Q: What does r2SCAN give for a pair made of a vanadium substitutional and a lattice vacancy in Rh [Fm-3m] (minimum-energy geometry along the jump path) (remark: a rival form or path lies close; the same calculation in PBEsol missed its lab check)?
A: The minimum principal component of the elastic dipole tensor (positive = expansive) is -10.4 eV, the P_2, elastic dipole tensor eigenvalue with P_1 ≤ P_2 ≤ P_3 (positive for expansion) is -10.4 eV and the largest principal value of the elastic dipole tensor (positive for lattice expansion) is -9.9 eV.

Q: What does r2SCAN give for a pair made of a Ge dopant on an Al site and an Al monovacancy in 2H-AlN (lowest-energy configuration for each charge state) (remark: not checked against measurements)?
A: The lowest principal value of the force dipole tensor at defect charge q = 0 (positive when it dilates the crystal) is 3.6 eV, the middle principal value of the elastic dipole tensor P_ij at q = 0 (positive = expands the crystal) is 3.6 eV and the largest principal value of the elastic dipole tensor in charge state 0 (positive for lattice expansion) is 7.1 eV.